Q: What does DFT-HSE06 give for monoclinic Mn₂CaSb₂ [P2₁/m] (remark: doubtful)?
A: The ΔH_f is -0.6 eV per atom.

Q: What does DFT-r2SCAN give for CaCu2Si [P63/mmc]?
A: The ΔH_f is -0.3 eV per atom.

Q: What does DFT-r2SCAN give for MgCdSe2 [I-42d]?
A: The ΔH_f is -1.1 eV per atom.

Q: What does DFT (LDA) give for cubic RhLa₂ [Fm-3m]?
A: The ΔH_f is -0.4 eV per atom.